Calculated properties

compound  symmetry  functional  result
copper zinc silicon selenide  I4̄2m, no. 121  HSE06 with spin-orbit coupling  Eg,dir − Eg (HSE06+SOC) 0.00 eV; SOC-induced band gap narrowing (HSE06) 0.07 eV
KNaGa₂Ti₄O₁₂(001) surface  P2₁/m, no. 11  band alignment in G0W0 (on r2SCAN's bands)  G0W0 ionization potential of the most stable surface 6.16 eV; G0W0 electron affinity of the most stable surface 0.80 eV
Ca3EuCl4F4  P4mm  hybrid DFT (HSE06)  calculated VBM–CBM gap 3.23 eV
V₂SiO₄  Pnma, no. 62  r2SCAN+U  shear elastic modulus 69 GPa; Young's modulus 178 GPa
Au₂Ti₄N₃  P3̄m1, no. 164  DFT (r2SCAN)  B0 207 GPa
Y₅GaSiS₃(103̄) surface  Cm, no. 8  DFT (r2SCAN)  surface formation energy 0.80 J/m2
Hf₅FeSb₂  I4/mcm, no. 140  DFT (r2SCAN)  largest atomic magnetic moment 2.52 μB; saturation magnetic polarisation Js 0.18 T; absolute DOS spin polarization at EF 15 %; FM stabilisation energy against the most favourable competing order 9 meV per magnetic atom
CuBTe  Fm3̄, no. 202  r2SCAN+rVV10  cell volume per atom 22.2 A^3/atom